First-principles data

At the r2SCAN level, CaBe2(BO3)2 (#15) shows a computed band gap of 6.3 eV.

At the r2SCAN level, LiZrPb (#194) shows a computed band gap of 0.0 eV.

According to GW (G0W0@r2SCAN), antifluorite potassium selenide (#225) (start: r²SCAN) has a computed band gap of 4.1 eV.

At the HSEsol level, Li2AuSb (#15) shows a computed band gap of 0.0 eV.

At the r2SCAN+U level, CsCoO2 (P4/nmm) shows a computed band gap of 2.0 eV.

At the HSEsol level, LiAg3Sn2Te4 (P4mm) shows a computed band gap of 0.1 eV.

At the r2SCAN level, MgTiSn (#129) (nonmagnetic calculation) shows a computed band gap of 0.0 eV.

According to HSE06, MoHg2P2S2 (#156) has a computed band gap of 0.3 eV.

According to r2SCAN+U, Rb3Mn2Pd2F12 (#25) has a computed band gap of 0.0 eV.

At the PBE0 level, Th(TeO3)2 (thorium tellurite) (#14) shows a computed band gap of 5.9 eV.

When W0.5Mo0.5C (P-6m2) is measured, the band gap is 0 eV (hexagonal, a metal, no gap). At the r2SCAN level, ordered W0.5Mo0.5C (#187) shows a computed band gap of 0.0 eV.

At the PBEsol level, V4CoGe3 (#162) shows a computed band gap of 0.0 eV.